DFT results

| formula | system | functional | remark | log10(k/s⁻¹) from the adsorbed state at 300 °C | log10(k/s⁻¹) from the adsorbed state at 400 °C |
|---|---|---|---|---|---|
| Si(100)-(2×1), with one H on each dimer atom | reaction Si-H* + B2H6 → Si-B2H5* + H2 (ligand exchange on a hydrogen-ended surface), 1.18 nm² cell | transition-state theory on HSE06-D3(BJ)//r2SCAN+rVV10 | not checked against measurements; other bonds change too | 1.5 | 3.1 |